crystal; case; method; remark; result
amorphous Ge7Se62Te31; -; r²SCAN with HSE06's shift; a learned potential made the glass; n at 1550 nm 3.392
a-Sn0.66Mg0.25Si0.09O1.75; -; r²SCAN+rVV10; "a learned potential made the glass; this method failed its lab check; its conductivities tend to be low"; κAF(600 K) 0.925 W/(m K)
a-In0.87Sn0.13O1.57; -; r²SCAN+rVV10; a learned potential made the glass; "mass density 6.825 g/cm3; Young's modulus of elasticity 110.724 GPa; average number of nearest neighbors per cation 5.705; average distance between bonded atoms 2.155 Å; ΔE_form -1.777 eV/atom"
a-Al–Mg–O (28.6 at.% Al, 14.3 at.% Mg and 57.1 at.% O); Y substitutional on Al, mean of the individual site values; r2SCAN; "the same calculation in HSE06 failed its lab check; a learned potential made the glass"; "E(0/+) - E_VBM 0.02 eV; E(-/0) - E_VBM 4.59 eV"
a-Ga0.2Ge0.16Se0.14S0.5; -; r²SCAN+rVV10; "a learned potential made the glass; its conductivities tend to be high"; "amorphous limit of thermal conductivity (Cahill–Pohl) at 300 K 0.42 W/(m K); Cahill-Pohl minimum thermal conductivity at high temperature 0.43 W/(m K); longitudinal wave velocity 3.16 km s⁻¹; shear wave speed 1.78 km s⁻¹"
a-In–O (40 at.% In and 60 at.% O); Ni at an interstitial site; HSE06; "this method failed its lab check; a learned potential made the glass"; std. dev. of the +3/+2 charge transition level (above VBM, over sites) 0.21 eV
a-As0.14Te0.27Se0.59; -; r²SCAN+rVV10; "a learned potential made the glass; this method failed its lab check; its conductivities tend to be low"; κAF(600 K) 0.139 W/(m K)
a-Si0.41B0.23Ca0.19Al0.17O1.61; -; r2SCAN; a learned potential made the glass; DC dielectric constant 5.683